r²SCAN-D4//ωB97X-D3(BJ) gives the gas-phase ion-pair formation e⁻ + Rh(hfac)(C2H4) → Rh(hfac)⁻ + C2H4⁺ + e⁻ (hfac: hexafluoroacetylacetonato) (remark: not checked against measurements) a thermochemical threshold at 0 K of 10.29 eV.